{"formula": "SrMgAg4Sn2", "sg": "R-3m, no. 166", "xc": "r2SCAN meta-GGA", "modulus of the magnesium nuclear quadrupole coupling e²Qq/h [MHz]": 0.641, "highest nuclear quadrupole resonance frequency of magnesium [MHz]": 0.192, "electric field gradient (EFG) V_zz at tin nuclei [×10²¹ V/m²]": 4.99, "asymmetry parameter of the electric field gradient at Sn": 0.00}
{"formula": "CoRuGa2", "sg": "P4/mmm", "xc": "r2SCAN meta-GGA", "modulus of the ruthenium nuclear quadrupole coupling e²Qq/h [MHz]": 19.9, "highest nuclear quadrupole resonance frequency of ruthenium [MHz]": 5.59, "electric field gradient (EFG) V_zz at gallium nuclei [×10²¹ V/m²]": 0.29, "asymmetry parameter of the electric field gradient at Ga": 0.91, "modulus of the gallium nuclear quadrupole coupling e²Qq/h [MHz]": 1.18, "highest nuclear quadrupole resonance frequency of gallium [MHz]": 0.668}
{"formula": "CaMnOSe", "sg": "Pnma, no. 62", "xc": "r2SCAN meta-GGA", "modulus of the manganese nuclear quadrupole coupling e²Qq/h [MHz]": 71.7, "highest nuclear quadrupole resonance frequency of manganese [MHz]": 20.9, "electric field gradient (EFG) V_zz at oxygen nuclei [×10²¹ V/m²]": 2.34, "asymmetry parameter of the electric field gradient at O": 0.54, "modulus of the oxygen nuclear quadrupole coupling e²Qq/h [MHz]": 1.45, "highest nuclear quadrupole resonance frequency of oxygen [MHz]": 0.414}
{"formula": "Ba2GeAsP", "sg": "P21/m, no. 11", "xc": "r²SCAN+rVV10", "modulus of the arsenic nuclear quadrupole coupling e²Qq/h [MHz]": 157, "highest nuclear quadrupole resonance frequency of arsenic [MHz]": 81.5, "electric field gradient (EFG) V_zz at phosphorus nuclei [×10²¹ V/m²]": 10.2, "asymmetry parameter of the electric field gradient at P": 0.13}
{"formula": "CuMoTeO6", "sg": "P-421m", "xc": "r²SCAN+U+rVV10", "modulus of the molybdenum nuclear quadrupole coupling e²Qq/h [MHz]": 4.10, "highest nuclear quadrupole resonance frequency of molybdenum [MHz]": 1.09, "electric field gradient (EFG) V_zz at tellurium nuclei [×10²¹ V/m²]": -47.6, "asymmetry parameter of the electric field gradient at Te": 0.50}
{"formula": "Na3Ca2NbSe6", "sg": "C2/m, no. 12", "xc": "r²SCAN+rVV10", "modulus of the niobium nuclear quadrupole coupling e²Qq/h [MHz]": 15.5, "highest nuclear quadrupole resonance frequency of niobium [MHz]": 2.54}
{"formula": "CaTiGeO5", "sg": "C2/c", "xc": "r2SCAN meta-GGA", "modulus of the titanium nuclear quadrupole coupling e²Qq/h [MHz]": 46.6, "highest nuclear quadrupole resonance frequency of titanium [MHz]": 9.82, "electric field gradient (EFG) V_zz at germanium nuclei [×10²¹ V/m²]": 2.28, "asymmetry parameter of the electric field gradient at Ge": 0.49, "modulus of the germanium nuclear quadrupole coupling e²Qq/h [MHz]": 10.8, "highest nuclear quadrupole resonance frequency of germanium [MHz]": 1.77}
{"formula": "BaRhBiAs", "sg": "P4/nmm", "xc": "r²SCAN+rVV10", "modulus of the arsenic nuclear quadrupole coupling e²Qq/h [MHz]": 21.2, "highest nuclear quadrupole resonance frequency of arsenic [MHz]": 10.6}
{"formula": "KAsOF4", "sg": "P21/c", "xc": "r2SCAN meta-GGA", "modulus of the arsenic nuclear quadrupole coupling e²Qq/h [MHz]": 44.2, "highest nuclear quadrupole resonance frequency of arsenic [MHz]": 22.7, "electric field gradient (EFG) V_zz at oxygen nuclei [×10²¹ V/m²]": -13.2, "asymmetry parameter of the electric field gradient at O": 0.89, "modulus of the oxygen nuclear quadrupole coupling e²Qq/h [MHz]": 8.20, "highest nuclear quadrupole resonance frequency of oxygen [MHz]": 2.21}
{"formula": "BiSc8S4", "sg": "I4/m, no. 87", "xc": "r2SCAN meta-GGA", "modulus of the sulfur nuclear quadrupole coupling e²Qq/h [MHz]": 1.69, "highest nuclear quadrupole resonance frequency of sulfur [MHz]": 0.858}
{"formula": "LiIrB", "sg": "Fddd", "xc": "r2SCAN meta-GGA", "modulus of the boron nuclear quadrupole coupling e²Qq/h [MHz]": 1.19, "highest nuclear quadrupole resonance frequency of boron [MHz]": 0.678}
{"formula": "Zr4Zn2S", "sg": "C2/m, no. 12", "xc": "r2SCAN meta-GGA", "modulus of the sulfur nuclear quadrupole coupling e²Qq/h [MHz]": 0.854, "highest nuclear quadrupole resonance frequency of sulfur [MHz]": 0.469}
{"formula": "PdPtSb", "sg": "P4/nmm, no. 129", "xc": "r2SCAN meta-GGA", "modulus of the antimony nuclear quadrupole coupling e²Qq/h [MHz]": 153, "highest nuclear quadrupole resonance frequency of antimony [MHz]": 46.0}
{"formula": "C11H13NO3S", "sg": "P-1, no. 2", "xc": "r²SCAN+rVV10", "modulus of the sulfur nuclear quadrupole coupling e²Qq/h [MHz]": 32.3, "highest nuclear quadrupole resonance frequency of sulfur [MHz]": 18.1}
{"formula": "Sc6CuIn2", "sg": "P-62m", "xc": "r2SCAN meta-GGA", "modulus of the indium nuclear quadrupole coupling e²Qq/h [MHz]": 340, "highest nuclear quadrupole resonance frequency of indium [MHz]": 56.6}
{"formula": "C7H10BrNO4S", "sg": "P-1", "xc": "r²SCAN+rVV10", "modulus of the sulfur nuclear quadrupole coupling e²Qq/h [MHz]": 8.32, "highest nuclear quadrupole resonance frequency of sulfur [MHz]": 4.26, "electric field gradient (EFG) V_zz at bromine nuclei [×10²¹ V/m²]": 73.5, "asymmetry parameter of the electric field gradient at Br": 0.13, "modulus of the bromine nuclear quadrupole coupling e²Qq/h [MHz]": 549, "highest nuclear quadrupole resonance frequency of bromine [MHz]": 275}
{"formula": "Mg2ScO2(BO3)", "sg": "Pbam, no. 55", "xc": "r2SCAN meta-GGA", "modulus of the boron nuclear quadrupole coupling e²Qq/h [MHz]": 2.70, "highest nuclear quadrupole resonance frequency of boron [MHz]": 1.35}
{"formula": "TiV2PtN", "sg": "P4/mmm, no. 123", "xc": "r2SCAN meta-GGA", "modulus of the vanadium nuclear quadrupole coupling e²Qq/h [MHz]": 7.74, "highest nuclear quadrupole resonance frequency of vanadium [MHz]": 1.66, "electric field gradient (EFG) V_zz at nitrogen nuclei [×10²¹ V/m²]": 0.43, "asymmetry parameter of the electric field gradient at N": 0.66, "modulus of the nitrogen nuclear quadrupole coupling e²Qq/h [MHz]": 0.214, "highest nuclear quadrupole resonance frequency of nitrogen [MHz]": 0.196}
{"formula": "Cu3B7O13I", "sg": "F-43c", "xc": "r²SCAN+U", "modulus of the iodine nuclear quadrupole coupling e²Qq/h [MHz]": 0.453, "highest nuclear quadrupole resonance frequency of iodine [MHz]": 0.136}
{"formula": "KCrF3", "sg": "I4/mcm", "xc": "r²SCAN+U", "modulus of the chromium nuclear quadrupole coupling e²Qq/h [MHz]": 18.7, "highest nuclear quadrupole resonance frequency of chromium [MHz]": 9.42}
{"formula": "NH4AlBP2O8(OH)", "sg": "P21/c", "xc": "r2SCAN meta-GGA", "modulus of the aluminum nuclear quadrupole coupling e²Qq/h [MHz]": 2.40, "highest nuclear quadrupole resonance frequency of aluminum [MHz]": 0.704, "electric field gradient (EFG) V_zz at boron nuclei [×10²¹ V/m²]": -0.25, "asymmetry parameter of the electric field gradient at B": 0.13, "modulus of the boron nuclear quadrupole coupling e²Qq/h [MHz]": 0.247, "highest nuclear quadrupole resonance frequency of boron [MHz]": 0.124}
{"formula": "V2Rh3Cu", "sg": "Cmmm", "xc": "r2SCAN meta-GGA", "modulus of the copper nuclear quadrupole coupling e²Qq/h [MHz]": 9.54, "highest nuclear quadrupole resonance frequency of copper [MHz]": 5.46}
{"formula": "InSbO4", "sg": "Cmmm, no. 65", "xc": "r2SCAN meta-GGA", "modulus of the antimony nuclear quadrupole coupling e²Qq/h [MHz]": 170, "highest nuclear quadrupole resonance frequency of antimony [MHz]": 45.4}
{"formula": "Sc3ZrZn2", "sg": "P4/mmm, no. 123", "xc": "r2SCAN meta-GGA", "modulus of the zinc nuclear quadrupole coupling e²Qq/h [MHz]": 2.54, "highest nuclear quadrupole resonance frequency of zinc [MHz]": 0.762}